First-principles data

compound & symmetry & system & functional & remark & WF [eV] \\
\hline
Zr$_2$Zn$_3$ & Fdd2 & (100) surface, 4.6 Å slab & r2SCAN & - & 4.2 \\
Co$_2$Pt$_2$Ni$_3$ & C2/m & (100) surface, 4.0 Å slab & r2SCAN & - & 4.6 \\
YTaAl & P4/nmm & (100) surface, 6.1 Å slab & r²SCAN+SOC & - & 3.4 \\
LuRe$_2$ & P6$_3$/mmc & (10$\bar{1}$0) surface, 9.2 Å slab & r2SCAN & - & 3.4 \\
Fe5Pt2PdNi2 & Pmmm & (110) surface, 6.4 Å film & HSE12s & - & 4.6 \\
Pd$_5$Se$_4$ & P2$_1$/c & (001) surface, 10.8 Å slab & HSE06 & - & 5.4 \\
SrPtIn & P$\bar{6}$2m & (10$\bar{1}$0) surface, 6.6 Å slab & LDA & - & 2.3 \\
AgSn$_5$Sb$_4$ & I4/mmm & (100) surface, 12.0 Å slab & r²SCAN+D3(BJ)-ATM & doubtful & 4.5 \\
ScNi2Al & Fm-3m & (110) surface, 8.5 Å film & r²SCAN+rVV10 & - & 4.0 \\
Mo$_3$GeSi$_5$ & Imm2 & (010) surface, 9.6 Å slab & PBEsol & - & 4.8 \\
Zr$_2$Ru$_3$PdSi$_3$ & Amm2 & (010) surface, 5.4 Å slab & HSE06 & - & 3.8 \\
Mg$_6$RhAg & I4/mmm & (100) surface, 9.1 Å slab & rev-vdW-DF2 & - & 4.1 \\
Nb$_2$Co$_2$In & P4/mbm & (100) surface, 7.0 Å slab & r²SCAN+rVV10 & - & 4.1 \\
Y$_2$Pt$_4$InAl & - & (10$\bar{1}$0) thin film, approximately 8 Å thick, with Ni on the outermost Pt sites & MS0 & - & 3.5 \\
TiIr$_2$ & Cmmm & (010) surface, 5.9 Å slab & optB88-vdW & - & 4.7 \\
Nb4V2C3 & P31m & (10-10) surface, 13.7 Å film & PBEsol & - & 3.5 \\